{"compound": "beta-Si3N4", "space_group": "P63/m", "system": "interstitial H, net spin 1 μB at charge 0 and 0 μB at charge -1, in a metastable form at charge 0", "method": "r²SCAN", "remark": "one charge is never the lowest (negative U)", "mass-weighted atomic displacement between the relaxed 0 and -1 charge states [amu^½ Å]": 1.58, "largest atom displacement on changing charge state, 0/-1 [Å]": 0.27}
{"compound": "Sc/Ta co-doped tetragonal HfO2 (P42/nmc) with 12.5% Sc and 12.5% Ta on the cation sites", "system": "stress-free, one quasi-random Hf24Sc4Ta4O64 cell", "method": "r2SCAN+rVV10", "remark": "the tetragonal cell is distorted, and is tetragonal only on average", "effective coordination number of scandium": 6.1, "d_mean(Sc), bond length [Å]": 2.138, "effective coordination number of hafnium": 6.6, "d_mean(Hf), bond length [Å]": 2.130, "effective coordination number of tantalum": 5.7, "d_mean(Ta), bond length [Å]": 2.000}
{"compound": "Si3Ge (P-4m2) with Bi on 2.08% of the Si sites (7.5×10²⁰ cm⁻³)", "system": "ordered alloy, periodic array of neutral dopants, site beside 2 Si and 2 Ge, at the undoped r2SCAN lattice, site symmetry mm2, no spin-orbit coupling", "method": "LAK on r2SCAN geometries", "remark": "the same calculation in HSE06 missed its lab check; another form is close in energy, and other methods may prefer it", "calculated shift in bandgap energy from the undoped to the doped crystal (host-like band edges) [eV]": -0.013}
{"compound": "amorphous InGaZnO4 cooled from the melt at 3 K/ps", "system": "96 O atoms, defect-free, quenched sample 4", "method": "LAK on r2SCAN geometries", "remark": "such values missed their lab check; a learned potential made the glass", "mean absolute ¹⁷O quadrupolar coupling constant C_Q over all sites [MHz]": 3.38, "mean absolute value of C_Q (e²qQ/h) for ¹⁷O at the 44 sites bound to 3 metal centres [MHz]": 4.52, "mean absolute value of C_Q (e²qQ/h) for ¹⁷O at the 51 sites bound to 4 metal centres [MHz]": 2.41}
{"compound": "amorphous In-Ga-Zn-O (In:Ga:Zn = 2:1:1)", "system": "In atom (with a share of the trapped electrons; neighbours O at 2.11, 2.18, 2.20, 2.26 and 2.26 Å; nearest metal In at 2.87 Å; 1.86 Å from the defect) at an O vacancy (charge 0; the missing O was bonded to 3 In; nearest metals In at 1.7 Å, In at 1.9 Å, In at 2.3 Å, In at 3.1 Å and Ga at 3.3 Å)", "method": "LAK on r2SCAN geometries", "remark": "such values missed their lab check, which had only other elements; a learned potential made the glass", "¹¹⁵In nuclear quadrupole coupling constant (C_Q) [MHz]": -184, "electric-field-gradient (EFG) asymmetry η": 0.50}
{"compound": "monoclinic hafnium oxide", "system": "substitutional Pd on the Hf site, net spin 1 μB at charge -3 and 0 μB at charge -4", "method": "HSE", "remark": "it has rearranged away from the named sites; a lower electronic state was found; the host also self-traps holes; such energies were too low in their lab check", "photon energy of vertical emission on hole capture at charge -4, if radiative [eV]": 2.89}
{"compound": "the reaction SiFI* → SiI* + F* on Si-terminated tetragonal MoSi2(112)", "method": "optB88-vdW//rev-vdW-DF2", "remark": "the same calculation in rev-vdW-DF2 missed its lab check; the surface itself rearranges; no saddle was found on the path", "E_max(proposed path) − E(adsorbed reactant) [eV]": 0.77}
{"compound": "a free-standing (100) film of 6 cation layers cut from rutile (P42/mnm) TiO2", "system": "2×2 cell, with 3 × (O replaced by 2 F) on each face per 54 Å² cell", "method": "PBEsol on r2SCAN+rVV10 geometries", "remark": "not checked against measurements; these methods wrongly put other TiO2 phases below rutile", "energy relative to the bulk rutile (P42/mnm) phase and free HF and H2O at 0 K [meV per cation]": -106.4}